Calculated properties

Compound & Space group & Functional & Lattice energy [kJ/mol] \\
\hline
C18S2F10 & P-1 & r2SCAN+D4 & 148.3 \\